Computed values

5-layer stack of H-MoTe2 in AbA CaC BcB CaC AbA stacking, registry given bottom first, anions in caps by r2SCAN+rVV10 (remark: not checked against measurements) -> conduction band minimum relative to the vacuum above (at 0.60 of the way from Γ to K) -4.051 eV, share of the conduction band minimum on layer 1 from the bottom 5 %, share of the conduction band minimum on layer 2 from the bottom 23 %, share of the conduction band minimum on layer 3 from the bottom 44 %, share of the conduction band minimum on layer 4 from the bottom 23 %, share of the conduction band minimum on layer 5 from the bottom 5 %